Calculations on the band of the rock of CH2 bonded to C and Zn (mixed with the rock of CH3 bonded to C; one mode per cell) at the reacting site after the step O-H* + ZnEt2 → O-ZnEt* + C2H6 on amorphous InGaZnO4 with 6.9 OH per nm² (1.2 nm² cell) with rev-vdW-DF2 (remark: such values missed their lab check in r2SCAN+rVV10; one small patch, and a learned potential made the glass; the product may have lower forms) yield a vibrational frequency in the harmonic approximation of 621 cm⁻¹.

With r2SCAN on HSE06 geometries, we obtain for Mo on Ti's site in rutile TiO2 (P42/mnm) (charge +1, spin 1/2, about Cs symmetry, nucleus: Ti with 6 O at 1.91 to 2.02 Å, 2.99 Å from the atom with the most spin, mean of 2 alike) (remark: not checked against measurements; its structure isn't quite that of the measured centre) a quadrupole coupling constant eQV_zz/h for titanium-47 of -17.4 MHz.

Calculations on missing O atom with 2 H atoms added, near the boundary of amorphous HfO<sub>2</sub> on amorphous InGaZn<sub>4</sub>O<sub>7</sub> (1.8 Å into the amorphous InGaZn4O7 from interface 1) with HSE (remark: one site in one model; a lower structure may be missing; the passivant doesn't stay bonded at the defect; binding against interstitial H probably comes from the glass's unlike sites, not an attraction; not checked against measurements) yield a binding energy relative to 2 separated H interstitials 5.8 Å deep in amorphous InGaZn<sub>4</sub>O<sub>7</sub> (positive for binding), with the Fermi level at the a-InGaZn<sub>4</sub>O<sub>7</sub> midgap of 0.68 eV.

With r²SCAN, we obtain for cleavage on the (110) plane of IrO2 (P42/mnm) (rutile-type structure, cut between atomic planes 0.74 Å apart, with O outermost on both sides) (remark: may be of another magnetic state) a surface broken bond density D<sub>b</sub> of 10.0 per nm² and a longitudinal stiffness coefficient C<sub>nnnn</sub> along the plane normal n of 539 GPa.